rhombohedral HfZr3O (space group #166), point defect Se_O, 1 of 7 replaced
functional: DFT-PBEsol
density of states within about 0.4 eV of the Fermi level: 0.797 states/eV per atom

six-layer hexagonal barium ruthenate, point defect P_O (site 2 of 2), 1 of 18 replaced
functional: r2SCAN+D3(BJ)-ATM
density of states within about 0.4 eV of the Fermi level: 0.591 states/eV per atom

trigonal NiAgCu2Al6 (space group #156)
functional: r2SCAN+rVV10
density of states within about 0.4 eV of the Fermi level: 0.244 states/eV per atom

tetragonal Pd5GaP (space group #123), point defect Al_Ga, 1 of 4 replaced
functional: DFT-r2SCAN
density of states within about 0.4 eV of the Fermi level: 0.174 states/eV per atom